| compound | symmetry | case | method | remark | result |
|---|---|---|---|---|---|
| V_O + F near the interface of a-HfO2 on a-InGaZnO4 | - | 2.4 Å into the amorphous InGaZnO4 from interface 1 | r2SCAN | one site in one model; includes a wider rearrangement of the stack; not checked against measurements | binding energy Eb referenced to an isolated F atom, positive for a bound state, with the defect charge unchanged at +1 5.80 eV |
| hexagonal tantalum disilicide | - | r2SCAN structure | PBEsol | - | average Fermi velocity 5.01 ×10⁵ m/s |
| wurtzite GaN doped with 33.3% Gd on the cation sites | - | stress-free, one quasi-random Ga32Gd16N48 cell, single domain | PBEsol | not checked against measurements | elastic constant C11 217 GPa; elastic constant C12 117 GPa; elastic constant C13 112 GPa; elastic constant C33 210 GPa; elastic constant C44 55 GPa |
| SnCl4 adsorbed on Si(100)-(2×1) with one OH and one H per dimer, all OH on the same side of the row | - | coverage 0.85 per nm², intact | rev-vdW-DF2//r2SCAN+rVV10 | not checked against measurements; at best metastable, as a reacted form is lower in r2SCAN+rVV10 | adsorption energy E_ads (negative = exothermic) -0.71 eV |
| RuAl (ruthenium monoaluminide) | Pm-3m | in compression along [110], other stresses relaxed | r2SCAN | run without spin, though a magnetic state lies lower at the highest stress | length of the most stretched Ru–Ru bond at 0% compressive strain 2.981 Å; length of the most stretched Ru–Ru bond at 0.8% compressive strain 2.991 Å; length of the most stretched Ru–Ru bond at 2% compressive strain 3.006 Å; length of the most stretched Ru–Ru bond at 4% compressive strain 3.034 Å; length of the most stretched Ru–Ru bond at 6% compressive strain 3.065 Å; length of the most stretched Ru–Ru bond at 8% compressive strain 3.102 Å |
| bare (0001)-oriented α-Al2O3 substrate | - | ordered monolayer of the phosphonic acid C4H11O3P (R-PO(OH)2 → RPO3H* + H*, R = butyl, H* on a surface anion), 3.41 molecules per nm², 2 per cell | rev-vdW-DF2 | protons moved, so the layer isn't quite the equation's product; includes a rearrangement of the surface | total number of gauche linkages in the tails 0 per cell; average number of bonds between adsorbate and surface, Nb 3 per molecule; mean d(O_mol–Al_surf) 1.88 Å |
| amorphous SiO2 with 4.1 OH groups/nm² | - | C atom (in C6H16NSi; bonded to 3 H and C; one of 2 alike) of the adsorbed product of the step O-H* + SiMe3(NEt2) → O-SiMe2(NEt2)* + CH4, coverage 0.69 per nm² | r2SCAN ΔSCF on r2SCAN+rVV10 geometries | not checked against measurements; one small patch, and a learned potential made the glass; the surface is metastable, as it has a lower form; the product may have lower forms | core-level C 1s binding-energy shift (relative to C bonded to 3 H and C in gaseous SiMe3(NEt2)) -0.16 eV; initial-state part of the C 1s shift (relative to C bonded to 3 H and C in gaseous SiMe3(NEt2)) 0.57 eV; final-state (screening) part of the C 1s shift (relative to C bonded to 3 H and C in gaseous SiMe3(NEt2)) -0.73 eV |
| AlH(CH3)2Cl* + NiCl* → AlH(CH3)Cl* + Ni(CH3)Cl* on NiAl(110) (Al/Ni termination) | - | - | rev-vdW-DF2 | this method missed its lab check; the path may rise further; only an estimate, as no saddle converged | activation barrier with respect to the separately adsorbed reactants 0.41 eV |
| gas-phase reaction Zr(NHtBu)4 → Zr(NH2)(NHtBu)3 + Me2C=CH2 | - | - | r2SCAN-D4//PBE0-D3(BJ) | not checked against measurements | reaction enthalpy change, ΔH_rxn (298 K) 65.4 kJ/mol |
| amorphous ternary oxide containing indium and zinc in a mole ratio of 1 to 3 | - | O atom (bonded to 4 Zn at 1.91 to 2.07 Å), defect-free, quenched sample 3 | r2SCAN | such values missed their lab check; a learned potential made the glass | oxygen-17 quadrupolar coupling C_Q 1.54 MHz; asymmetry parameter of the nuclear quadrupole interaction 0.64 |
| gas-phase dissociative ionization e⁻ + AlMe3(CO) → AlMe3 + CO⁺ + 2 e⁻ | - | - | CCSD(T)//ωB97X-D3(BJ) | not checked against measurements | minimum energy thermochemically required for the reaction at 0 K 14.28 eV |
| monoclinic zirconium(IV) oxide | P21/c | O-site C complexed with a vacancy on the O sublattice, in its lowest form at each charge | DD-r2SCAN | its two charges lie on unlike sites or axes; not checked against measurements | E(-/2-) - E_VBM 5.24 eV; dε(-1/-2)/dP, referenced to the VBM 10 meV/GPa; linear pressure coefficient of E_CBM − ε(-1/-2) -8 meV/GPa |
| amorphous hydrogenated carbon (a-C:H) containing 36 at.% hydrogen (C96H54 model) | - | one CO molecule, at one cell's lowest site, centred 2.3 Å from the nearest atom of the undisturbed glass, closest contact O to H 2.38 Å, at rest | r2SCAN+rVV10 | the glass is a bond-switching model; for the intact gas, which may also react with the glass | q_Bader(molecule) -0.06 e; molecular bond length d 1.141 Å; maximum atomic displacement of the glass 0.18 Å; glass-network distortion energy ΔE_dist 0.02 eV |
| amorphous ternary oxide containing indium and zinc in a mole ratio of 1 to 1 | - | O atom (of a hydroxyl; neighbours Zn at 2.04 Å (which has 4 O), Zn at 2.05 Å (4 O), In at 2.24 Å (6 O); H at 0.970 Å; 0.97 Å from the defect) at interstitial H (charge +1; as a hydroxyl; nearest metals Zn at 2.5 Å, Zn at 2.5 Å, In at 2.8 Å, In at 2.9 Å and In at 3.1 Å) | r2SCAN ΔSCF | a learned potential made the glass; without the cell's charged background, about 0.2 eV higher per unit of positive charge | O 1s core-level binding energy shift relative to the O average in the defect-free film 2.14 eV |
| amorphous In-Ga-Zn-O (In:Ga:Zn = 4:2:3) | - | In atom (with a share of the trapped electrons; neighbours O at 2.11, 2.13, 2.14, 2.22 and 2.39 Å; nearest metal In at 2.99 Å; 2.27 Å from the defect) at an O vacancy (charge 0; the missing O was bonded to 3 In and 1 Zn; nearest metals In at 1.9 Å, In at 2.2 Å, Zn at 2.3 Å, In at 2.3 Å and Zn at 3.2 Å) | LAK ΔSCF on r2SCAN geometries | not checked against measurements; a learned potential made the glass; it may ionize in a larger cell | In 3d core-level binding energy shift relative to the In average in the defect-free film -0.33 eV |
| Ru (elemental ruthenium) | P63/mmc | ledge along [1-210] characteristic of vicinal planes tilted towards (10-10) from the (10-11) face, unreconstructed, terrace ending in a close pair of planes, one layer high, from the vicinal (20-21) surface with terraces 8.5 Å wide, lowest-energy edge termination in PBEsol, whose least coordinated atom is Ru with 8 neighbours | LDA on rescaled PBEsol geometries | such dipoles came out smaller than the few measured ones | electric dipole moment of one repeat length of step (positive for work function change ΔΦ < 0) 0.056 D |